First-principles data

CH2CH2OH(ads) on PF3-precovered Rh(111) with a PF3 areal density of 3.0 × 10^14 cm⁻², in-plane cell area 1.01 nm² | rev-vdW-DF2 | shortest bond from adsorbate C to surface Rh 2.10 Å | shortest bond from adsorbate O to surface Rh 2.22 Å | longest C-H bond length within the adsorbate 1.11 Å | C-C bond length within the adsorbate 1.51 Å | C-O bond length within the adsorbate 1.46 Å | O-H bond length within the adsorbate 0.98 Å